Simulation summary

We ran PBEsol on a Se_C center in trigonal C1 N2 Nb2 W1 (P3m1, trigonal) (1 in 4) and found that its electronic density of states near the Fermi level (within about 0.4 eV) is 0.198 states/eV per atom.